Simulation summary

We ran r2SCAN+rVV10 on CsRaTaS4 (#11) and found that its electric field gradient (EFG) Vzz at cesium nuclei is 2.68 ×10²¹ V/m², its asymmetry parameter of the electric field gradient at Cs is 0.80, its magnitude of CQ(Cs) is 0.222 MHz, its highest pure quadrupole resonance frequency of cesium is 0.044 MHz, its electric field gradient (EFG) Vzz at radium nuclei is -17.7 ×10²¹ V/m² and its asymmetry parameter of the electric field gradient at Ra is 0.54.
We ran r2SCAN on SrLa3V4O16 (#115) and found that its electric field gradient (EFG) Vzz at strontium nuclei is 0.76 ×10²¹ V/m², its asymmetry parameter of the electric field gradient at Sr is 0.00, its magnitude of CQ(Sr) is 5.58 MHz and its highest pure quadrupole resonance frequency of strontium is 0.929 MHz.
When C9H17NO2 (#2) is calculated with r2SCAN+rVV10, the electric field gradient (EFG) Vzz at nitrogen nuclei is -5.02 ×10²¹ V/m², the asymmetry parameter of the electric field gradient at N is 0.42, the magnitude of CQ(N) is 2.48 MHz and the highest pure quadrupole resonance frequency of nitrogen is 2.12 MHz.
When VMoAs4 (Cm) is calculated with r2SCAN, the electric field gradient (EFG) Vzz at vanadium nuclei is -2.52 ×10²¹ V/m², the asymmetry parameter of the electric field gradient at V is 0.85, the magnitude of CQ(V) is 3.17 MHz, the highest pure quadrupole resonance frequency of vanadium is 0.626 MHz, the electric field gradient (EFG) Vzz at molybdenum nuclei is 5.67 ×10²¹ V/m² and the asymmetry parameter of the electric field gradient at Mo is 0.77.